Computed values

* CH<sub>2</sub> on a clean germanium (100) surface, p(2×2) reconstruction with asymmetric (buckled) dimers, adsorbed as the whole molecule, 0.78 per square nanometre: RPBE-D3//r2SCAN+rVV10 (remark: the same calculation in r2SCAN+rVV10 missed its lab check; at best metastable, as a reacted form is lower in r2SCAN+rVV10) adsorption energy (negative if bound) -3.61 eV
* electron attachment to an isolated GaH(NH<sub>2</sub>) molecule with dissociation into neutral GaH and the NH<sub>2</sub>⁻ anion: B2GP-PLYP-D3(BJ)//ωB97X-D3(BJ) (remark: not checked against measurements) thermochemical threshold energy at 0 K 1.57 eV